DFT results

- wurtzite AlN (P63mc), Mg on Al's site next to Zn on Al's site, charge -1, spin 1/2, about Cs symmetry, nucleus: N with 3 Al at 1.85 to 1.86 Å and 1 Mg at 2.07 Å, 3.15 Å from the atom with the most spin: HSE isotropic ¹⁴N hyperfine coupling a 3.74 MHz, axial ¹⁴N hyperfine coupling b (A∥ = a + 2b) 3.08 MHz, quadrupole coupling eQVzz/h of ¹⁴N -0.34 MHz, field-gradient asymmetry η 0.77, net spin on the atom (in its Voronoi cell) 0.056 electrons, net s spin on the atom (in its PAW sphere) 0.002 electrons
- GaN (gallium mononitride), (Li_Ga + Li_i) complex, charge +1, spin 1, about Cs symmetry, nucleus: N with 3 Ga at 1.94 to 1.98 Å and 1 Li at 1.96 Å, with the most spin, mean of 2 alike: r2SCAN on HSE06 geometries (remark: in a test radical the isotropic part was over 25% off the all-electron value) isotropic ¹⁴N hyperfine coupling a 21.3 MHz, axial ¹⁴N hyperfine coupling b (A∥ = a + 2b) 15.5 MHz
- β-trisilicon tetranitride, (C_Si + Ti_Si) complex, charge -3, spin 1/2, about C1 symmetry, nucleus: N with 2 Si at 1.67 Å and 1 Ti at 2.04 Å, 2.04 Å from the atom with the most spin: r2SCAN on HSE06 geometries (remark: in a test radical the isotropic part was over 25% off the all-electron value) isotropic ¹⁴N hyperfine coupling a -2.89 MHz, axial ¹⁴N hyperfine coupling b (A∥ = a + 2b) -0.55 MHz
- BN (boron nitride) (F-43m, cubic), (C_N + C_N) complex, charge -1, spin 1/2, about C2v symmetry, nucleus: N with 4 B at 1.56 to 1.59 Å, 2.58 Å from the atom with the most spin, mean of 2 alike: DD-PBE0 on HSE06 geometries isotropic ¹⁴N hyperfine coupling a 7.02 MHz, axial ¹⁴N hyperfine coupling b (A∥ = a + 2b) 2.15 MHz, quadrupole coupling eQVzz/h of ¹⁴N 0.19 MHz, net spin on the atom (in its Voronoi cell) 0.034 electrons